DFT results

N on Si's site with added H near the interface of nitrided SiO2 on Si(001), 7.6 Å into the Si from interface 1 | HSE (remark: one site in one model; not checked against measurements) | binding energy (positive if bound) relative to a free H atom (charge +1 before and after) 2.22 eV